Compound & Symmetry & System & Theory & Remark & Si 2p XPS chemical shift relative to the defect-free host [eV] \\
\hline
β-Si3N4 & P63/m & Se on N's site, charge +1, on the N site with 3 Si at 1.73 to 1.74 Å, atom: Si with 4 N at 1.68 to 2.13 Å and 1 Se at 2.31 Å, 2.3 Å from the defect & HSE06 ΔSCF on r2SCAN geometries & such values missed their lab check; the frozen core may make Si's shifts 10 to 20% too large & 0.85 \\